Computed values

| formula | space group | system | method | remark | result |
|---|---|---|---|---|---|
| HfCo4Ag | F-43m, no. 216 | neutral Ag-on-Hf antisite (Ag_Hf), supercell of 24 atoms | HSE | doubtful: the run may have ended in a false, metastable or unconverged electronic or spin state | DOS near E_F (about ±0.4 eV) 0.434 states/eV per atom; spin polarisation in the vicinity of the Fermi level -25.07 %; total magnetic moment per cell 28.75 μ_B; highest spin moment of any atom 2.063 μ_B |
| Ti5Nb5Si6 | Cm, no. 8 | neutral missing Nb atom (v_Nb) (next to 6 Nb, 5 Si and 4 Ti), supercell of 48 atoms | r²SCAN | - | DOS near E_F (about ±0.4 eV) 0.689 states/eV per atom |
| Ta3W3Si2Ge | P-62m, no. 189 | - | WC | - | DOS near E_F (about ±0.4 eV) 0.384 states/eV per atom |
| TiMo2Si2C5 | P3m1 | In substituting for Si (site 1 of 2), 1 in 8 | GGA-PBEsol | - | DOS near E_F (about ±0.4 eV) 0.478 states/eV per atom |
| RuIrCu2Al8 | P422, no. 89 | - | r²SCAN | - | DOS near E_F (about ±0.4 eV) 0.400 states/eV per atom |
| L12 Fe3Ga | - | Zr replacing Ga (Zr_Ga), 1/8 substitution | GGA-PBEsol | - | DOS near E_F (about ±0.4 eV) 0.770 states/eV per atom; spin polarisation in the vicinity of the Fermi level -29.60 %; total magnetic moment per cell 53.39 μ_B; highest spin moment of any atom 2.321 μ_B |
| Zr3Te2 | I4/mmm, no. 139 | I replacing Te (I_Te), 1/10 substitution | HSE06+D3(BJ) | - | DOS near E_F (about ±0.4 eV) 0.409 states/eV per atom |
| VIn2AlO6 | R3, no. 146 | neutral missing O atom (Va_O) (site 2 of 2), supercell of 40 atoms | GGA-PBEsol | - | DOS near E_F (about ±0.4 eV) 0.340 states/eV per atom; spin polarisation in the vicinity of the Fermi level 98.99 %; total magnetic moment per cell 8 μ_B; highest spin moment of any atom 1.656 μ_B |
| FeRhNi2 | P4/mmm | Cu substituting for Fe, 12.5% Cu | GGA-PBEsol | - | DOS near E_F (about ±0.4 eV) 1.107 states/eV per atom; spin polarisation in the vicinity of the Fermi level -10.73 %; total magnetic moment per cell 33.9 μ_B; highest spin moment of any atom 2.863 μ_B |
| YbRu2Ge2 | I4/mmm, no. 139 | - | OFR2 | - | DOS near E_F (about ±0.4 eV) 0.507 states/eV per atom |
| MnRuRhGe | F-43m, no. 216 | - | GGA-PBEsol | - | DOS near E_F (about ±0.4 eV) 0.545 states/eV per atom; spin polarisation in the vicinity of the Fermi level 86.71 %; highest spin moment of any atom 3.311 μ_B |
| Sr3Ru4Sn4 | I-43m, no. 217 | Pb replacing Sn (Pb_Sn), dopant: Pb, 12.5% | r²SCAN | - | DOS near E_F (about ±0.4 eV) 0.655 states/eV per atom |